Simulation summary

compound  symmetry  method  theoretical direct band gap [eV]
SnWO5  I4mm  LDA+U  2.246